{"compound": "fluorinated anatase TiO2(101) surface holding 5.2 bridging and 5.2 terminal F per nm²", "system": "surface Ti atom (bonded to 2 F and 4 O, and to O of the adsorbate; 1.5 Å below the adsorbate-free surface's top heavy atom) beside intact adsorbed EtOH, coverage 0.86 per nm²", "method": "PBEsol ΔSCF on r2SCAN+rVV10 geometries", "remark": "its lab check passed, but had no case like this; its calibration, in a metal, may not carry over; less sure, as electrons probably drifted into a level that the hole pulls down; functionals disagree widely; less sure for a transition metal in a compound", "core-level Ti 2p3/2 binding energy (from the vacuum level of the adsorbate-free surface, calibrated to one measured line) [eV]": 465.23}
{"compound": "TiN(111) with NH adsorbed at 100% of the lattice positions that the next N atoms would occupy", "system": "surface Ti atom (bonded to 3 N, and to 2 O of the adsorbate; 0.9 Å above the adsorbate-free surface's top heavy atom) beside intact adsorbed RuO4, coverage 1.08 per nm²", "method": "RPBE ΔSCF on r2SCAN+rVV10 geometries", "remark": "its lab check passed, but had no case like this; an idealized termination; its calibration, in a metal, may not carry over; a bond of the surface opens", "core-level Ti 2p3/2 binding energy (from the Fermi level, calibrated to one measured line) [eV]": 455.56}
{"compound": "bare C54-TiSi2(001)", "system": "surface Ti atom (bonded to 10 Si, and to C of the adsorbate; 2.1 Å below the adsorbate-free surface's top heavy atom) beside reacted CF (split into C (on Si and Ti) and F (on Ti)), coverage 0.64 per nm²", "method": "r2SCAN ΔSCF on r2SCAN+rVV10 geometries", "remark": "its lab check passed, but had no case like this; the thin slab distorts; the surface is metastable, as it has a lower form; its calibration, in a metal, may not carry over; other products may be lower", "core-level Ti 2p3/2 binding energy (from the Fermi level, calibrated to one measured line) [eV]": 453.70}
{"compound": "orthorhombic Hf0.5Zr0.5O2 sandwiched between two TiN(111) electrodes", "system": "Ti atom (bonded to 5 N at 2.05 to 2.16 Å and 1 O at 2.18 Å; bonded to the added O; 2.4 Å into the electrode from the electrode's outer plane that the polarization points towards) at O on N's site (1.2 Å into the electrode from the electrode's outer plane that the polarization points towards) in a stack", "method": "r2SCAN ΔSCF", "remark": "atoms' shifts narrowly missed their lab check; one small model of the interface; the stack's own moments are left out", "core-level Ti 2p3/2 binding energy (from the Fermi level, calibrated to one measured line) [eV]": 455.24, "core-level Ti 2p binding-energy shift (relative to the mean line inside the electrode without the defect) [eV]": 0.12}